Calculated properties

crystal & system & theory & remark & result \\
\hline
a free-standing (010) film of 6 cation layers cut from polar orthorhombic (Pca21) Hf0.5Zr0.5O2 & polar axis c, Hf and Zr in alternate planes, with 2 H2O taken up on each face per 27 Å² cell & LDA on r2SCAN+rVV10 geometries & not checked against measurements & energy relative to the bulk monoclinic (P21/c) phase and free H2O at 0 K -74.1 meV per cation; energy of the crystal that it was cut from relative to the bulk monoclinic (P21/c) phase 43.3 meV per cation \\
slab model of the orthorhombic Pca21 HfO2 (010) surface (free-standing, 8 cation layers) & P ∥ c, 2 H2O(ads) per face, 26 Å² cell & HSE06 on r2SCAN+rVV10 geometries & not checked against measurements & energy relative to the bulk monoclinic (P21/c) phase and free H2O at 0 K 57.6 meV per cation; energy of the crystal that it was cut from relative to the bulk monoclinic (P21/c) phase 72.4 meV per cation \\
a free-standing (111) film of 8 cation layers cut from monoclinic (P21/c) ZrO2 & with 4 H2O taken up on each face per 49 Å² cell & r2SCAN+rVV10 & not checked against measurements & energy relative to the bulk monoclinic (P21/c) phase and free H2O at 0 K -31.6 meV per cation \\